crystal  symmetry  case  theory  remark  result
dehydrated amorphous SiO2 with strained, exposed Si sites and 1.4 free OH/nm²  -  Si atom (bonded to 2 H and 2 N) of intact adsorbed SiH2(NHtBu)2, adsorbed at an areal density of 0.69/nm²  HSE06 ΔSCF on r2SCAN+rVV10 geometries  its lab check passed, but had no case like this; one small patch, and a learned potential made the glass; the surface is metastable, as it has a lower form  core-level Si 2p3/2 binding energy (from the vacuum level of the adsorbate-free surface, calibrated to one measured line) 107.88 eV; core-level Si 2p3/2 binding-energy shift (relative to the substrate's own line) -0.97 eV
GaP  F-43m, #216  knocked-on gallium atom, E_PKA = 17.2 eV, one run, T = 0 K, 144 atoms, CN = 4 (P), initial velocity along [-1 -0.72 0.65], 11° off the PKA→bonded neighbor vector, impact parameter b = 0.5 Å to P 2.3 Å ahead  r2SCAN molecular dynamics  -  potential energy over the perfect crystal's (at 59.14 fs) 11.11 eV; potential energy over the perfect crystal's (at 85.96 fs) 12.30 eV; potential energy over the perfect crystal's (at 131.19 fs) 14.81 eV; potential energy over the perfect crystal's (at 197.68 fs) 13.39 eV; potential energy over the perfect crystal's (at 290.87 fs) 11.67 eV; potential energy over the perfect crystal's (at 436.85 fs) 11.00 eV